We ran HSE06 on rhombohedral SrTiH4 [R-3m] (pressure: 6 GPa) and found that its mean density of states in a window of roughly ±0.2 eV centred on EF is 0.176 states/eV per atom.

We ran PBEsol+SOC on orthorhombic Co3Al2B2 [Cmmm] and found that its mean density of states in a window of roughly ±0.2 eV centred on EF is 0.650 states/eV per atom.

When orthorhombic MnFe3Co3Pt [Pmm2] is calculated with PBEsol, the mean density of states in a window of roughly ±0.2 eV centred on EF is 0.896 states/eV per atom, the spin polarization near the Fermi level is -11.63 % and the maximum spin magnetic moment on a single atom is 2.765 μB.

When CsCl-type ruthenium aluminide is calculated with HSE06, the mean density of states in a window of roughly ±0.2 eV centred on EF is 0.627 states/eV per atom and the average electron speed at the Fermi level is 6.757 10⁵ m/s.

When tetragonal MnCoHfSi2 [I-4m2] is calculated with HSE12s, the mean density of states in a window of roughly ±0.2 eV centred on EF is 0.348 states/eV per atom.

When tetragonal Ti2NbMn3 [P4/mmm] (uniaxial strain ε = -1.5% along [001]) is calculated with PBEsol, the mean density of states in a window of roughly ±0.2 eV centred on EF is 0.873 states/eV per atom, the E(ε) − E(0) is 3.074 meV/atom and the stress along the uniaxial loading direction (positive for tension) is -4.997 GPa.

When Fe4Pt3Ni [Pmmm] is calculated with GAM, the mean density of states in a window of roughly ±0.2 eV centred on EF is 0.724 states/eV per atom, the spin polarization near the Fermi level is -64.79 % and the maximum spin magnetic moment on a single atom is 3.184 μB.

We ran PBEsol+SOC on tetragonal YFe2Ge2 [I4/mmm] (+0.75% (001) biaxial strain) and found that its mean density of states in a window of roughly ±0.2 eV centred on EF is 0.969 states/eV per atom, its maximum spin magnetic moment on a single atom is 0.422 μB and its magnitude of the largest atomic orbital magnetic moment is 0.012 μB.

When cubic Ni7Si [Fm-3m] (+2.4% strain along the [111] axis, no transverse cell relaxation) is calculated with r2SCAN, the mean density of states in a window of roughly ±0.2 eV centred on EF is 0.900 states/eV per atom, the spin polarization near the Fermi level is -59.77 % and the maximum spin magnetic moment on a single atom is 0.809 μB.

When hexagonal Ca2PdCuP2 [P-6m2] (-1% (0001) biaxial strain) is calculated with OFR2, the mean density of states in a window of roughly ±0.2 eV centred on EF is 0.204 states/eV per atom, the E(ε) − E(0) is 3.282 meV/atom and the mean in-plane stress σ∥ (positive = tensile) is -2.663 GPa.

When monoclinic Ti6CSe2 [C2/m] (-2.4% (001) biaxial strain) is calculated with rMS-RPBEl, the mean density of states in a window of roughly ±0.2 eV centred on EF is 0.618 states/eV per atom.

We ran mBEEF on tetragonal Ta7Mo [P4/mmm] and found that its mean density of states in a window of roughly ±0.2 eV centred on EF is 1.242 states/eV per atom.

When trigonal indium suboxide (In2O) [P-3m1] is calculated with SCAN+rVV10, the mean density of states in a window of roughly ±0.2 eV centred on EF is 0.180 states/eV per atom and the average electron speed at the Fermi level is 7.030 10⁵ m/s.

When orthorhombic CuNi2AuIn2 [Cmmm] is calculated with PBEsol, the mean density of states in a window of roughly ±0.2 eV centred on EF is 0.589 states/eV per atom.

When tetragonal HfIr [P4/mmm] is calculated with WC, the mean density of states in a window of roughly ±0.2 eV centred on EF is 0.786 states/eV per atom and the average electron speed at the Fermi level is 5.066 10⁵ m/s.

We ran PBEsol on L12 SnNi3 and found that its mean density of states in a window of roughly ±0.2 eV centred on EF is 0.700 states/eV per atom, its average electron speed at the Fermi level is 1.506 10⁵ m/s, its Hill shear modulus is 88.63 GPa, its Young's modulus (Voigt–Reuss–Hill average) is 230.0 GPa, its C11 is 275.2 GPa and its C12 is 146.5 GPa.

We ran r2SCAN on cubic Cd3In [Pm-3m] (+2.4% biaxial (001) strain at constant perpendicular cell length) and found that its mean density of states in a window of roughly ±0.2 eV centred on EF is 0.347 states/eV per atom, its average electron speed at the Fermi level is 14.22 10⁵ m/s, its E(ε) − E(0) is 6.859 meV/atom and its mean in-plane stress σ∥ (positive = tensile) is 2.430 GPa.

When trigonal Ga4NP2As [P3m1] is calculated with HSE06, the mean density of states in a window of roughly ±0.2 eV centred on EF is 0.028 states/eV per atom.

We ran rVV10 on tetragonal V5Se2 [I4/mmm] (strained +3% in shear between [100] and [001]) and found that its mean density of states in a window of roughly ±0.2 eV centred on EF is 1.006 states/eV per atom, its E(ε) − E(0) is 0.401 meV/atom and its shear stress is 0.317 GPa.

We ran LDA on tetragonal ZnAu5P [P4/mmm] (remark: doubtful) and found that its mean density of states in a window of roughly ±0.2 eV centred on EF is 0.375 states/eV per atom.

We ran LDA on Li2TaBiSe6 [R-3] (remark: doubtful) and found that its mean density of states in a window of roughly ±0.2 eV centred on EF is 0.704 states/eV per atom.

When tetragonal HgGaSe2 [I4/mcm] (pressure: 8 GPa) is calculated with HSE06, the mean density of states in a window of roughly ±0.2 eV centred on EF is 0.324 states/eV per atom.

When trigonal CV2 [P-3m1] is calculated with r2SCAN, the mean density of states in a window of roughly ±0.2 eV centred on EF is 0.421 states/eV per atom and the average electron speed at the Fermi level is 2.395 10⁵ m/s.

When hexagonal Hf4MgC2As [P-6m2] (uniaxial strain ε = +1.6% along [0001]) is calculated with TASK, the mean density of states in a window of roughly ±0.2 eV centred on EF is 0.436 states/eV per atom.